Calculated properties

Calculations on the band of the antisymmetric Si-Cl stretch of Cl bonded to Si (2 modes per cell) at the reacting site after the step O-SiMe3* + SiCl4 → O-SiCl3* + SiMe3Cl (earlier: SiMe3(NMe2) binds at O-H and loses NMe2 as HNMe2) on α-cristobalite SiO2(101) with 4.9 single silanols per nm² (1.6 nm² cell) with rev-vdW-DF2 (remark: not checked against measurements; the product may have lower forms) yield an IIR per cell (E ⊥ surface) of 0.2 km/mol.